With HSE06 on r2SCAN geometries, we obtain for an O atom (bonded to 2 In, 1 Ga and 1 Zn; 3.03 Å from the defect) at interstitial H (charge +1; as a hydroxyl; nearest metals Zn at 2.3 Å, Zn at 2.4 Å, Zn at 2.5 Å, Ga at 2.6 Å and In at 2.9 Å) in InGaZnO₄ quenched into the amorphous state at 3 K ps⁻¹ (remark: such values missed their lab check; a learned potential made the glass; includes a lasting rearrangement of the glass) an electric quadrupole coupling constant C_Q of the O-17 nucleus of 3.34 MHz.